Computed values

formula; system; theory; remark; hopping barrier to a neighbouring vacant Zr site [eV]
Cu atom occupying an Zr site in amorphous Zr41Si11N48; mean over sites; r²SCAN; "not checked against measurements; a learned potential made the glass; other atoms move most in some hops; some hops don't start from their lowest state; only 2 sites gave a value; sites were chosen for an easy hop of the host's atom"; 0.18
W atom occupying an Zr site in amorphous Zr41Si11N48; mean over sites; r²SCAN; "not checked against measurements; a learned potential made the glass; some hops don't start from their lowest state; sites were chosen for an easy hop of the host's atom"; 1.99
Al on Zr's site in amorphous Ni50Zr50; mean over sites; PBEsol on r²SCAN geometries; "not checked against measurements; a learned potential made the glass; only 2 sites gave a value; sites were chosen for an easy hop of the host's atom"; 0.32